Calculated properties

1. CH₃C(C)C(CH₃)O/Ru(0001) adsorption system: rev-vdW-DF2 d(C_ads–Ru_surf), shortest 1.99 Å, d(O_ads–Ru_surf), shortest 2.08 Å, d_max(C-C) within the adsorbate 1.52 Å, r(C–O) within the adsorbate 1.28 Å